DFT results

## TiTaNbC3 (I4mm)
DFT-PBE results
computed band gap Eg: 0.00 eV